First-principles data

r2SCAN gives tetragonal NiAlSi (I4/mmm) a formation energy per atom of -0.4 eV per atom.
PBE predicts that Dy2MgPd2 (P4/mbm) has a formation energy per atom of -0.8 eV per atom.
PBE predicts that hexagonal Rh$_{5}$B$_{4}$ (P6$_{3}$/mmc) has a formation energy per atom of -0.4 eV per atom.
r2SCAN predicts that double perovskite LiLa$_{2}$OsO$_{6}$ has a formation energy per atom of -2.7 eV per atom.
Experiment gives RbOH (P21/m) a formation enthalpy of -101.3 kcal/mol (298 K). r2SCAN predicts that RbOH (Pbcm) has a formation energy per atom of -1.4 eV per atom.
r2SCAN predicts that tetragonal KCuSeF (P4/nmm) has a formation energy per atom of -1.5 eV per atom.
PBE predicts that tetragonal NdScSi (I4/mmm) has a formation energy per atom of -0.6 eV per atom.
r2SCAN predicts that LiAgFe4O8 (R3m) has a formation energy per atom of -1.4 eV per atom.
r²SCAN+U predicts that monoclinic Sr$_{3}$Cr$_{2}$O$_{8}$ (C2/c) has a formation energy per atom of -2.7 eV per atom.
r²SCAN+D4 predicts that AuTe2Cl (Cmcm) has a formation energy per atom of -0.3 eV per atom.
r²SCAN+rVV10 gives U2O2Te (I4/mmm) a formation energy per atom of -2.7 eV per atom.
r²SCAN+U gives Cd2P2O7 (C2/m) a formation energy per atom of -2.2 eV per atom.
r2SCAN predicts that rhombohedral La$_{2}$TiAl$_{3}$ (R$\bar{3}$m) has a formation energy per atom of -0.4 eV per atom.
PBE predicts that Nb3S5 (Cm) has a formation energy per atom of -1.2 eV per atom.
r2SCAN gives tetragonal Pd$_{3}$Zn (I4/mmm) a formation energy per atom of -0.3 eV per atom.
r2SCAN gives trigonal Ba$_{2}$Ac$_{3}$As$_{4}$ (P$\bar{3}$m1) a formation energy per atom of -1.5 eV per atom.